First-principles data

r2SCAN+rVV10 run on BaSr(O2)2 [C2/m], (11-2) surface finished: ionization potential (semilocal DFT) = 3.70 eV, electron affinity (semilocal DFT) = 0.80 eV
r2SCAN+rVV10 run on (001)-oriented Ga4O5F2 surface [C2/m] finished: ionization potential (semilocal DFT) = 10.29 eV, electron affinity (semilocal DFT) = 7.10 eV
r2SCAN+rVV10 run on (010)-oriented AlLi4CsAs2S surface [Ibam] finished: ionization potential (semilocal DFT) = 1.21 eV, electron affinity (semilocal DFT) = -0.68 eV
r2SCAN meta-GGA run on (01-12)-oriented AlAgF6 surface [R-3], atoms: as cut finished: ionization potential (semilocal DFT) = 10.22 eV, electron affinity (semilocal DFT) = 8.86 eV
r2SCAN+rVV10 run on (010)-oriented TaInF8 surface [Cmmm] finished: ionization potential (semilocal DFT) = 10.35 eV, electron affinity (semilocal DFT) = 5.68 eV
r2SCAN+rVV10 run on (001)-oriented Al4KO2N3 surface [P-4m2] finished: ionization potential (semilocal DFT) = 0.97 eV, electron affinity (semilocal DFT) = -3.45 eV
r2SCAN+rVV10 run on TlHo2(AsO4)3 [Fddd], (130) surface (remark: 4f levels left out) finished: ionization potential (semilocal DFT) = 8.27 eV, electron affinity (semilocal DFT) = 5.29 eV
r2SCAN meta-GGA run on La2O2(SO4) (lanthanum oxysulfate) [C2/c], (20-1) slab, against: GaN (remark: about 0.7 eV more on a face of like energy) finished: ionization potential (semilocal DFT) = 6.60 eV, electron affinity (semilocal DFT) = 1.25 eV
r2SCAN+rVV10 run on (100)-oriented TlIn2(OH)F8·H2O surface [P21/m] (remark: from the mean of two faces 0.6 eV apart; a learned potential puts a cut that couldn't be used 0.10 J/m² lower) finished: ionization potential (semilocal DFT) = 8.99 eV, electron affinity (semilocal DFT) = 6.12 eV
r2SCAN+rVV10 run on (100)-oriented SrRaSi2N4 surface [P21/c] finished: ionization potential (semilocal DFT) = 1.02 eV, electron affinity (semilocal DFT) = -2.07 eV
r2SCAN meta-GGA run on (0001)-oriented HfMgDyK3O6 surface [P6322] (remark: 4f levels left out) finished: ionization potential (semilocal DFT) = 1.26 eV, electron affinity (semilocal DFT) = -3.52 eV
r2SCAN+U+rVV10 run on (010)-oriented Mo4Ni3O15 surface [P-1] finished: ionization potential (semilocal DFT) = 9.48 eV, electron affinity (semilocal DFT) = 6.93 eV
r2SCAN+rVV10 run on (110)-oriented YAgCs2Cl6 surface [Fm-3m], against: InP (remark: about 1.4 eV less on a face of like energy) finished: ionization potential (semilocal DFT) = 6.76 eV, electron affinity (semilocal DFT) = 2.31 eV
r2SCAN+rVV10 run on RaBa(O2)2 [P4/nmm], (001) surface finished: ionization potential (semilocal DFT) = 4.36 eV, electron affinity (semilocal DFT) = 1.63 eV
r2SCAN+rVV10 run on (0001)-oriented TiLiIO6 surface [R-3] finished: ionization potential (semilocal DFT) = 9.12 eV, electron affinity (semilocal DFT) = 6.32 eV
r2SCAN+rVV10 run on (101)-oriented TaCs3P8 surface [I4/mcm] (remark: about 1.0 eV less on a face of like energy) finished: ionization potential (semilocal DFT) = 4.54 eV, electron affinity (semilocal DFT) = 3.08 eV
r2SCAN meta-GGA run on (100)-oriented NbTiYCsO6F surface [P21] finished: ionization potential (semilocal DFT) = 7.20 eV, electron affinity (semilocal DFT) = 3.54 eV
r2SCAN+rVV10 run on AlB3O6 [P21/c], (001) surface finished: ionization potential (semilocal DFT) = 9.25 eV, electron affinity (semilocal DFT) = 3.27 eV
r2SCAN+rVV10 run on (111)-oriented Y3RbF10 surface [Fm-3m] finished: ionization potential (semilocal DFT) = 8.84 eV, electron affinity (semilocal DFT) = 1.21 eV
r2SCAN meta-GGA run on (010)-oriented MgY2GeO6 surface [P21/c] finished: ionization potential (semilocal DFT) = 7.05 eV, electron affinity (semilocal DFT) = 1.34 eV
r2SCAN+rVV10 run on Ra2CdO3 [Imm2], (010) surface finished: ionization potential (semilocal DFT) = 1.70 eV, electron affinity (semilocal DFT) = 0.59 eV
r2SCAN+rVV10 run on LiGaO2 [Pmc21], (100) surface finished: ionization potential (semilocal DFT) = 7.75 eV, electron affinity (semilocal DFT) = 3.97 eV
r2SCAN meta-GGA run on Cs2Li2SeS [Pmma], (001) surface finished: ionization potential (semilocal DFT) = 2.22 eV, electron affinity (semilocal DFT) = -0.69 eV
r2SCAN+rVV10 run on CrB2O6 [P21], (001) surface finished: ionization potential (semilocal DFT) = 9.21 eV, electron affinity (semilocal DFT) = 6.73 eV
r2SCAN+rVV10 run on (001)-oriented Cd2SbBr2 surface [P21], against: TiO2 finished: ionization potential (semilocal DFT) = 5.92 eV, electron affinity (semilocal DFT) = 4.56 eV
r2SCAN+rVV10 run on NiCrO4 (nickel chromate) [Cmcm], (011) slab finished: ionization potential (semilocal DFT) = 7.57 eV, electron affinity (semilocal DFT) = 5.91 eV
r2SCAN meta-GGA run on (0001)-oriented Rb8Cs6Si4Te3F24 surface [R-3m] (remark: from the mean of two faces 0.4 eV apart; about 0.3 eV more on a face of like energy) finished: ionization potential (semilocal DFT) = 3.03 eV, electron affinity (semilocal DFT) = 0.34 eV
r2SCAN meta-GGA run on (10-10)-oriented GaZn10CuS12 surface [P31m], against: water finished: ionization potential (semilocal DFT) = 4.87 eV, electron affinity (semilocal DFT) = 3.94 eV
r2SCAN+rVV10 run on (100)-oriented Li2SiTeSe2 surface [Cmc21], atoms: as cut, against: water finished: ionization potential (semilocal DFT) = 4.88 eV, electron affinity (semilocal DFT) = 2.53 eV
r2SCAN+rVV10 run on Ag2HfCl6 [P-31m], (0001) surface finished: ionization potential (semilocal DFT) = 7.18 eV, electron affinity (semilocal DFT) = 4.18 eV
r2SCAN+rVV10 run on (001)-oriented Cd4S4HCl surface [P21/m] finished: ionization potential (semilocal DFT) = 6.17 eV, electron affinity (semilocal DFT) = 4.18 eV
r2SCAN+rVV10 run on (001)-oriented ordered Cd0.25Zn0.75P2 surface [C2] finished: ionization potential (semilocal DFT) = 4.62 eV, electron affinity (semilocal DFT) = 3.17 eV